First-principles data

Hf2ZrSiO8 (Amm2), on the lattice of Hf2ZrTiO8
functional: DFT (LDA)
average distance from each atom to its closest neighbor: 1.928 Å
average Si-site bond length (4 nearest neighbors): 1.842 Å

Al$_{2}$COZr$_{6}$ (No. 12), +2.4% biaxial strain in the (001) plane, other dimensions held
functional: DFT-PBEsol
average distance from each atom to its closest neighbor: 2.421 Å
shortest C nearest-neighbour distance: 2.284 Å
distance from C to its farthest first-shell neighbor: 2.309 Å